{"formula": "(001)-oriented In2Ni2Ca surface", "sg": "C2/m", "case": "9.7 Å film", "xc": "HSE06", "remark": "doubtful", "density of states within about 0.2 eV of the Fermi level [states/eV per atom]": 0.473}
{"formula": "GaInAuCa", "sg": "C2/m", "xc": "HSEsol+SOC", "density of states within about 0.2 eV of the Fermi level [states/eV per atom]": 0.261}
{"formula": "(11-20)-oriented AuAgNa2Te2 surface", "sg": "P-6m2", "case": "9.3 Å film", "xc": "HSE06", "electron affinity [eV]": 3.04}
{"formula": "Ga2HgSe3Te", "sg": "P1", "case": "Se_Hg[0] defect, 35-atom cell, from the pure elements", "xc": "LDA", "remark": "doubtful: it includes the strain energy of another functional's geometry", "formation energy [eV]": 1.64}
{"formula": "Ag2CaBaSeTeF2", "sg": "Imm2", "xc": "r²SCAN", "calculated band gap [eV]": 1.44}
{"formula": "InLa4Te3", "sg": "I4/mmm", "case": "Pb_In defect, 1 in 4", "xc": "TM", "density of states within about 0.4 eV of the Fermi level [states/eV per atom]": 0.492}
{"formula": "MnTaTi2", "sg": "P4/mmm", "case": "Mo_Ti defect, 1 in 16", "xc": "BEEF-vdW", "remark": "doubtful: it includes the strain energy of another functional's geometry", "substitution energy [eV]": 0.11}
{"formula": "chalcopyrite InAgTe2", "case": "Ti_Ag defect, 1 in 8", "xc": "r²SCAN", "lattice constant a [Å]": 6.529, "lattice constant c [Å]": 12.94, "mean distance from the doped site to its 4 nearest neighbours [Å]": 2.777, "change in volume per atom [%]": 1.103}
{"formula": "SnGe", "sg": "R3m", "case": "Sb_Sn defect (site 1 of 4), 1 in 16", "xc": "r²SCAN", "substitution energy [eV]": 0.61}
{"formula": "AlGa3La", "sg": "I4mm", "case": "La_Al[0] defect, 25-atom cell", "xc": "HSE06", "density of states within about 0.4 eV of the Fermi level [states/eV per atom]": 0.348}
{"formula": "PdTiP", "case": "(001) surface slab, about 11 Å thick (on the ordered crystal's own axes), with Zr for the outermost Ti", "xc": "SOGGA", "density of states within about 0.2 eV of the Fermi level [states/eV per atom]": 0.739}
{"formula": "(100)-oriented D022 Ni3W surface", "case": "8.9 Å film", "xc": "MEAM (force field)", "surface energy [J/m²]": 2.10}
{"formula": "Ag3LiBa2Ge4", "sg": "P-4m2", "xc": "PET-OMat-S (machine-learned potential)", "bulk modulus [GPa]": 50}
{"formula": "MgMnBi2S4Cl2", "sg": "C2/m", "case": "neutral Cl vacancy, 30-atom cell", "xc": "r²SCAN", "remark": "not the ground state", "mean outward shift of the defect site's first shell of neighbours [Å]": 0.301, "largest shift of a host atom [Å]": 0.305}
{"formula": "GeSiO4", "sg": "Pc", "case": "Si_Ge[0] defect, 24-atom cell", "xc": "HSE06@PBE", "calculated widest gap near the Fermi level [eV]": 6.625, "calculated gap between filled and empty levels [eV]": 6.625}
{"formula": "Ga4Pt2RhBa", "sg": "R-3m", "case": "Cu_Rh defect, 1 in 4", "xc": "PBEsol", "substitution energy [eV]": 1.03}
{"formula": "GaNaSe2", "sg": "I-42d", "xc": "r²SCANh", "calculated band gap [eV]": 2.97}
{"formula": "Pb3SrO4", "sg": "Pm-3m", "xc": "PBEsol", "volume [Å³ per atom]": 17.2}
{"formula": "La2HFCl4", "sg": "C2/m", "xc": "SevenNet-0+D3(BJ) (machine-learned potential)", "remark": "doubtful: it relaxed to a cell whose proportions differ from the given one's by over 8%", "volume [Å³ per atom]": 22.0}
{"formula": "Ni2Co2Fe", "sg": "I4mm", "xc": "PET-OMat-S (machine-learned potential)", "formation energy [eV per atom]": -0.01}
{"formula": "Ni4Zr3HfGe4", "sg": "Pm", "xc": "r²SCAN", "formation energy [eV per atom]": -0.82}
{"formula": "ZrS", "sg": "I41md", "case": "W_Zr defect, 1 in 18", "xc": "HSE06", "remark": "doubtful: it includes the strain energy of another functional's geometry", "substitution energy [eV]": 4.86}
{"formula": "CuPdHf4", "sg": "Cmmm", "xc": "optPBE-vdW", "density of states within about 0.4 eV of the Fermi level [states/eV per atom]": 0.621}
{"formula": "(100)-oriented NiYGe3 surface", "sg": "Cmmm", "case": "8.1 Å film", "xc": "PET-OMAD-S (machine-learned potential)", "surface energy [J/m²]": 1.21}
{"formula": "(100)-oriented Pt2Ti2Mg surface", "sg": "P4/mbm", "case": "7.5 Å film", "xc": "r²SCAN+SOC", "density of states within about 0.2 eV of the Fermi level [states/eV per atom]": 1.000}
{"formula": "(110)-oriented PtDySb surface", "sg": "F-43m", "case": "4.6 Å film", "xc": "PBEsol+SOC", "work function [eV]": 3.47}
{"formula": "RuCoSrGe2", "sg": "I-4m2", "xc": "LDA", "density of states within about 0.2 eV of the Fermi level [states/eV per atom]": 0.508}
{"formula": "ZnCu2GeS2Te2", "sg": "Fmm2", "case": "Zn_Te[0] defect, 32-atom cell", "xc": "PBEsol", "density of states within about 0.4 eV of the Fermi level [states/eV per atom]": 0.190}
{"formula": "VSrP2O8", "sg": "C2/m", "case": "Se_O defect (site 2 of 3), 1 in 24", "xc": "r²SCAN0", "calculated gap between filled and empty levels [eV]": 2.583, "net spin moment of the cell [μB]": 3, "largest spin moment on one atom [μB]": 0.875}
{"formula": "La3B2N4", "case": "(100) film, about 7 Å thick, with Y for the outermost La", "xc": "PBEsol", "work function [eV]": 3.07}
{"formula": "Ga6P5As", "sg": "P2", "case": "As_P[0] defect (site 2 of 3), 24-atom cell, from the pure elements", "xc": "LDA", "formation energy [eV]": 0.20}
{"formula": "Ga2PdPtTi2", "sg": "P-6m2", "case": "Hg_Ga defect (next to 3 Pd, 2 Pt and 6 Ti), 12.5% Hg", "xc": "r²SCAN", "density of states within about 0.4 eV of the Fermi level [states/eV per atom]": 0.620}